- Pb2Si5Ge5 [P-1], 2 + 2 superlattice: DFT (PBEsol) calculated band gap 0.00 eV
- B4 MgSe: r2SCAN meta-GGA hole effective mass (harmonic mean over directions) 0.642 m₀
- Sc4BC [P-4m2], 2 + 2 superlattice: DFT (PBEsol) mean atomic volume 18.3 A^3/atom
- Ca2La2Zn2Al [R3m], 4 + 4 superlattice: r2SCAN meta-GGA density 4.282 g/cm^3, nearest-neighbor distance averaged over all atoms 3.146 angstrom, cell length a 5.228 angstrom, c lattice constant 50.69 angstrom, average bond length from Ca to its 7 closest atoms 3.265 angstrom, average bond length from La to its 7 closest atoms 3.271 angstrom